DFT results

Task: estimate the LC-ωPBE-D3(BJ)/SMD//B3LYP-D4 with no outer waters result for the aqueous conversion of [Bi(NH3)(OH)(H2O)5]²⁺ (distorted pentagonal bipyramidal, singlet) to [Bi(NH3)(OH)(H2O)3]²⁺ (square pyramidal, singlet) (reaction balanced with liquid water) (remark: not checked against measurements).
Answer: standard Gibbs energy difference (products − reactants) at 25 °C -16.4 kJ/mol

Q: What does ωB97M-V/SMD//B3LYP-D4 with no outer waters give for the aqueous conversion of [Co(NH3)2(H2O)4]²⁺ (octahedral, quartet) to [Co(NH3)2(H2O)2]²⁺ (tetrahedral, quartet) (reaction balanced with liquid water) (remark: not checked against measurements)?
A: The standard Gibbs energy difference (products − reactants) at 25 °C is 20.9 kJ/mol.

Q: What does LC-ωPBE-D3(BJ)/SMD//B3LYP-D4 with no outer waters give for the aqueous conversion of [Co(C6H4NO2)(H2O)4]⁺ (octahedral, quartet, ligand bound by 1 carboxyl O and 1 ring N) to [Co(C6H4NO2)(H2O)3]⁺ (trigonal bipyramidal, quartet, ligand bound by 1 carboxyl O and 1 ring N) (balanced by liquid water; ligand, in any protonation state: picolinate) (remark: not checked against measurements)?
A: The standard Gibbs energy difference (products − reactants) at 25 °C is 12.8 kJ/mol.

Task: estimate the ωB97M-V/SMD//B3LYP-D4 with no outer waters result for the aqueous conversion of [VO(O2)(OH)(H2O)3] (distorted pentagonal bipyramidal, singlet, ligand bound by 2 O) to [VO(O2)(OH)(H2O)2] (trigonal prismatic, singlet, ligand bound by 2 O) (balanced by liquid water; ligand, in any protonation state: peroxide) (remark: not checked against measurements).
Answer: standard Gibbs energy difference (products − reactants) at 25 °C -20.4 kJ/mol

Task: estimate the ωB97M-V/SMD//B3LYP-D4 with no outer waters result for the aqueous conversion of [Cu(HPO4)(H2O)4] (square pyramidal, doublet, ligand bound by 1 phosphoryl O, protonated at phosphoryl O) to [Cu(HPO4)(H2O)3] (square pyramidal, doublet, ligand bound by 2 phosphoryl O, protonated at phosphoryl O) (balanced by liquid water; ligand, in any protonation state: phosphate) (remark: not checked against measurements).
Answer: standard Gibbs energy difference (products − reactants) at 25 °C 0.2 kJ/mol

Q: What does r2SCAN-D4/SMD//B3LYP-D4 with no outer waters give for the aqueous conversion of [Hg(OH)(H2O)2]⁺ (distorted T-shaped, singlet) to [Hg(OH)(H2O)]⁺ (linear, singlet) (reaction balanced with liquid water) (remark: not checked against measurements)?
A: The standard Gibbs energy difference (products − reactants) at 25 °C is 4.0 kJ/mol.

Q: What does LC-ωPBE-D3(BJ)/SMD//B3LYP-D4 with no outer waters give for the aqueous conversion of [Pb(C2H3O2)(H2O)3]⁺ (roughly square pyramidal, singlet, ligand bound by 2 carboxyl O) to [Pb(C2H3O2)(H2O)4]⁺ (square pyramidal, singlet, ligand bound by 1 carboxyl O) (balanced by liquid water; ligand, in any protonation state: acetate) (remark: not checked against measurements)?
A: The standard Gibbs energy difference (products − reactants) at 25 °C is 18.6 kJ/mol.

Q: What does LC-ωPBE-D3(BJ)/SMD//B3LYP-D4 with no outer waters give for the aqueous conversion of [Cd(C6H5N3)(H2O)5]²⁺ (octahedral, singlet, ligand bound by 1 ring N, protonated at ring N) to [Cd(C6H5N3)(H2O)6]²⁺ (pentagonal bipyramidal, singlet, ligand bound by 1 ring N, protonated at ring N) (balanced by liquid water; ligand, in any protonation state: benzotriazole) (remark: not checked against measurements)?
A: The standard Gibbs energy difference (products − reactants) at 25 °C is 21.1 kJ/mol.

Q: What does PBE0-D3(BJ)/SMD//B3LYP-D4 with no outer waters give for the aqueous conversion of [Pb(NO3)(H2O)4]⁺ (roughly square pyramidal, singlet, ligand bound by 1 O) to [Pb(NO3)(H2O)4]⁺ (pentagonal pyramidal, singlet, ligand bound by 2 O) (ligand, in any protonation state: nitrate) (remark: not checked against measurements)?
A: The standard Gibbs energy difference (products − reactants) at 25 °C is -7.7 kJ/mol.

Task: estimate the LC-ωPBE-D3(BJ)/SMD//B3LYP-D4 with no outer waters result for the aqueous conversion of [In(C2H3O2)(OH)(H2O)4]⁺ (octahedral, singlet, ligand bound by 1 carboxyl O) to [In(C2H3O2)(OH)(H2O)3]⁺ (octahedral, singlet, ligand bound by 2 carboxyl O) (balanced by liquid water; ligand, in any protonation state: acetate) (remark: not checked against measurements).
Answer: standard Gibbs energy difference (products − reactants) at 25 °C -5.5 kJ/mol

Q: What does r2SCAN-D4/SMD//B3LYP-D4 with no outer waters give for the aqueous conversion of [Hf(C3H6NO2)(OH)3(H2O)] (distorted octahedral, singlet, ligand bound by 1 amine N and 1 carboxyl O) to [Hf(C3H7NO2)(OH)4(H2O)] (octahedral, singlet, ligand bound by 1 carboxyl O, protonated at amine N) (balanced by liquid water; ligand, in any protonation state: β-alaninate) (remark: not checked against measurements)?
A: The standard Gibbs energy difference (products − reactants) at 25 °C is -3.2 kJ/mol.

Task: estimate the LC-ωPBE-D3(BJ)/SMD//B3LYP-D4 with no outer waters result for the aqueous conversion of [Mn(HO2)2(H2O)4]⁺ (octahedral, quintet, ligand bound by 2 O, protonated at O ×2) to [Mn(HO2)(H2O2)(OH)(H2O)3]⁺ (octahedral, quintet, ligand bound by 1 O and 1 OH, protonated at O ×2 and coordinated O) (balanced by liquid water; ligand, in any protonation state: peroxide) (remark: not checked against measurements).
Answer: standard Gibbs energy difference (products − reactants) at 25 °C 14.8 kJ/mol

Task: estimate the LC-ωPBE-D3(BJ)/SMD//B3LYP-D4 with no outer waters result for the aqueous conversion of [Ti(C6H5O7)(OH)3]²⁻ (distorted octahedral, singlet, ligand bound by 1 alcohol O and 2 carboxyl O, protonated at carboxyl O) to [Ti(C6H4O7)(OH)2(H2O)]²⁻ (octahedral, singlet, ligand bound by 1 alcohol O and 2 carboxyl O) (balanced by liquid water; ligand, in any protonation state: citrate) (remark: not checked against measurements).
Answer: standard Gibbs energy difference (products − reactants) at 25 °C 22.0 kJ/mol

Task: estimate the ωB97M-V/SMD//B3LYP-D4 with no outer waters result for the aqueous conversion of [VO(C3H2O4)(OH)(H2O)2] (distorted octahedral, singlet, ligand bound by 2 carboxyl O) to [VO2(C3H3O4)(H2O)] (trigonal bipyramidal, singlet, ligand bound by 2 carboxyl O, protonated at carboxyl O) (balanced by liquid water; ligand, in any protonation state: malonate) (remark: not checked against measurements).
Answer: standard Gibbs energy difference (products − reactants) at 25 °C -2.2 kJ/mol

Q: What does LC-ωPBE-D3(BJ)/SMD//B3LYP-D4 with no outer waters give for the aqueous conversion of [Zn(C2H6O7P2)(H2O)4] (octahedral, singlet, ligand bound by 2 phosphoryl O, protonated at alcohol O and phosphoryl O ×2) to [Zn(C2H6O7P2)(H2O)3] (trigonal bipyramidal, singlet, ligand bound by 2 phosphoryl O, protonated at alcohol O and phosphoryl O ×2) (balanced by liquid water; ligand, in any protonation state: 1-hydroxyethane-1,1-diphosphonate) (remark: not checked against measurements)?
A: The standard Gibbs energy difference (products − reactants) at 25 °C is -10.5 kJ/mol.

Task: estimate the LC-ωPBE-D3(BJ)/SMD//B3LYP-D4 with no outer waters result for the aqueous conversion of [Bi(NH3)2(H2O)6]³⁺ (dodecahedral, singlet) to [Bi(NH3)2(H2O)5]³⁺ (pentagonal bipyramidal, singlet) (reaction balanced with liquid water) (remark: not checked against measurements).
Answer: standard Gibbs energy difference (products − reactants) at 25 °C -6.0 kJ/mol

Task: estimate the ωB97M-V/SMD//B3LYP-D4 with no outer waters result for the aqueous conversion of [Mn(NH3)5(H2O)]²⁺ (octahedral, sextet) to [Mn(NH3)5]²⁺ (trigonal bipyramidal, sextet) (balanced by liquid water) (remark: not checked against measurements).
Answer: standard Gibbs energy difference (products − reactants) at 25 °C 9.4 kJ/mol

Task: estimate the PBE0-D3(BJ)/SMD//B3LYP-D4 with no outer waters result for the aqueous conversion of [Fe(CN)2(H2O)4] (octahedral, quintet, ligand bound by 2 C) to [Fe(CN)2(H2O)3] (trigonal bipyramidal, quintet, ligand bound by 2 C) (balanced by liquid water; ligand, in any protonation state: cyanide) (remark: not checked against measurements).
Answer: standard Gibbs energy difference (products − reactants) at 25 °C -8.5 kJ/mol

Task: estimate the r2SCAN-D4/SMD//B3LYP-D4 with no outer waters result for the aqueous conversion of [WO(C6H6O7)(OH)2] (distorted octahedral, singlet, ligand bound by 1 alcohol O and 2 carboxyl O, protonated at carboxyl O ×2) to [WO(C6H6O7)(OH)2(H2O)] (octahedral, singlet, ligand bound by 1 alcohol O and 1 carboxyl O, protonated at carboxyl O ×2) (balanced by liquid water; ligand, in any protonation state: citrate) (remark: not checked against measurements).
Answer: standard Gibbs energy difference (products − reactants) at 25 °C 22.1 kJ/mol

Task: estimate the PBE0-D3(BJ)/SMD//B3LYP-D4 with no outer waters result for the aqueous conversion of [Fe(C2H7NO)(H2O)4]²⁺ (octahedral, quintet, ligand bound by 1 alcohol OH and 1 amine N, protonated at coordinated alcohol O) to [Fe(C2H7NO)(H2O)5]²⁺ (octahedral, quintet, ligand bound by 1 alcohol OH, protonated at coordinated alcohol O) (balanced by liquid water; ligand, in any protonation state: ethanolamine) (remark: not checked against measurements).
Answer: standard Gibbs energy difference (products − reactants) at 25 °C 20.6 kJ/mol

Task: estimate the LC-ωPBE-D3(BJ)/SMD//B3LYP-D4 with no outer waters result for the aqueous conversion of [Ga(C6H4NO2)(H2O)4]²⁺ (octahedral, singlet, ligand bound by 1 carboxyl O and 1 ring N) to [Ga(C6H5NO2)(OH)(H2O)4]²⁺ (octahedral, singlet, ligand bound by 1 carboxyl O, protonated at ring N) (balanced by liquid water; ligand, in any protonation state: picolinate) (remark: not checked against measurements).
Answer: standard Gibbs energy difference (products − reactants) at 25 °C 29.0 kJ/mol

Task: estimate the ωB97M-V/SMD//B3LYP-D4 with no outer waters result for the aqueous conversion of [Pb(C2H6O7P2)(H2O)3] (roughly square pyramidal, singlet, ligand bound by 2 phosphoryl O, protonated at alcohol O and phosphoryl O ×2) to [Pb(C2H6O7P2)(H2O)] (trigonal pyramidal, singlet, ligand bound by 2 phosphoryl O, protonated at alcohol O and phosphoryl O ×2) (balanced by liquid water; ligand, in any protonation state: 1-hydroxyethane-1,1-diphosphonate) (remark: not checked against measurements).
Answer: standard Gibbs energy difference (products − reactants) at 25 °C -11.0 kJ/mol

Task: estimate the PBE0-D3(BJ)/SMD//B3LYP-D4 with no outer waters result for the aqueous conversion of [MoCl(OH)4(H2O)]⁻ (distorted octahedral, triplet) to [MoCl(OH)4]⁻ (trigonal bipyramidal, triplet) (reaction balanced with liquid water) (remark: not checked against measurements).
Answer: standard Gibbs energy difference (products − reactants) at 25 °C -17.4 kJ/mol

Q: What does ωB97M-V/SMD//B3LYP-D4 with no outer waters give for the aqueous conversion of [Hg(NH3)(H2O)5]²⁺ (distorted octahedral, singlet) to [Hg(NH3)(H2O)]²⁺ (linear, singlet) (balanced by liquid water) (remark: not checked against measurements)?
A: The standard Gibbs energy difference (products − reactants) at 25 °C is 13.2 kJ/mol.

Task: estimate the r2SCAN-D4/SMD//B3LYP-D4 with no outer waters result for the aqueous conversion of [Ta(NO3)(OH)4(H2O)] (distorted octahedral, singlet, ligand bound by 1 O) to [Ta(NO3)(OH)4] (octahedral, singlet, ligand bound by 2 O) (balanced by liquid water; ligand, in any protonation state: nitrate) (remark: not checked against measurements).
Answer: standard Gibbs energy difference (products − reactants) at 25 °C 9.7 kJ/mol

Q: What does LC-ωPBE-D3(BJ)/SMD//B3LYP-D4 with no outer waters give for the aqueous conversion of [Hf(C2H4NO2)(OH)4]⁻ (distorted octahedral, singlet, ligand bound by 1 amine N and 1 carboxyl O) to [Hf(C2H4NO2)(OH)4(H2O)]⁻ (pentagonal bipyramidal, singlet, ligand bound by 1 amine N and 1 carboxyl O) (balanced by liquid water; ligand, in any protonation state: glycinate) (remark: not checked against measurements)?
A: The standard Gibbs energy difference (products − reactants) at 25 °C is 31.9 kJ/mol.

Task: estimate the PBE0-D3(BJ)/SMD//B3LYP-D4 with no outer waters result for the aqueous conversion of [LaF3(H2O)5] (distorted dodecahedral, singlet) to [LaF3(H2O)3] (octahedral, singlet) (reaction balanced with liquid water) (remark: not checked against measurements).
Answer: standard Gibbs energy difference (products − reactants) at 25 °C -19.4 kJ/mol

Task: estimate the ωB97M-V/SMD//B3LYP-D4 with no outer waters result for the aqueous conversion of [Hg(NH2OH)(H2O)5]²⁺ (distorted octahedral, singlet, ligand bound by 1 amine N, protonated at O on N) to [Hg(NH2OH)(H2O)4]²⁺ (trigonal bipyramidal, singlet, ligand bound by 1 amine N, protonated at O on N) (balanced by liquid water; ligand, in any protonation state: hydroxylamine) (remark: not checked against measurements).
Answer: standard Gibbs energy difference (products − reactants) at 25 °C 4.3 kJ/mol

Task: estimate the LC-ωPBE-D3(BJ)/SMD//B3LYP-D4 with no outer waters result for the aqueous conversion of [B(H3SiO4)(OH)3]⁻ (tetrahedral, singlet, ligand bound by 1 O, protonated at O ×3) to [B(H2SiO4)(OH)2]⁻ (trigonal planar, singlet, ligand bound by 1 O, protonated at O ×2) (balanced by liquid water; ligand, in any protonation state: silicate) (remark: not checked against measurements).
Answer: standard Gibbs energy difference (products − reactants) at 25 °C 5.3 kJ/mol

Q: What does PBE0-D3(BJ)/SMD//B3LYP-D4 with no outer waters give for the aqueous conversion of [Mn(H2O)6]²⁺ (octahedral, sextet) to [Mn(H2O)7]²⁺ (capped trigonal prismatic, sextet) (reaction balanced with liquid water) (remark: not checked against measurements)?
A: The standard Gibbs energy difference (products − reactants) at 25 °C is 20.6 kJ/mol.

Q: What does LC-ωPBE-D3(BJ)/SMD//B3LYP-D4 with no outer waters give for the aqueous conversion of [Zr(C2H4NO2)(OH)3(H2O)] (distorted octahedral, singlet, ligand bound by 1 amine N and 1 carboxyl O) to [Zr(C2H5NO2)(OH)4(H2O)] (octahedral, singlet, ligand bound by 1 carboxyl O, protonated at amine N) (balanced by liquid water; ligand, in any protonation state: glycinate) (remark: not checked against measurements)?
A: The standard Gibbs energy difference (products − reactants) at 25 °C is 23.7 kJ/mol.

Task: estimate the LC-ωPBE-D3(BJ)/SMD//B3LYP-D4 with no outer waters result for the aqueous conversion of [In(C3H5O3)(H2O)4]²⁺ (octahedral, singlet, ligand bound by 1 alcohol OH and 1 carboxyl O, protonated at coordinated alcohol O) to [In(C3H5O3)(H2O)5]²⁺ (pentagonal bipyramidal, singlet, ligand bound by 2 carboxyl O, protonated at alcohol O) (balanced by liquid water; ligand, in any protonation state: L-lactate) (remark: not checked against measurements).
Answer: standard Gibbs energy difference (products − reactants) at 25 °C 8.4 kJ/mol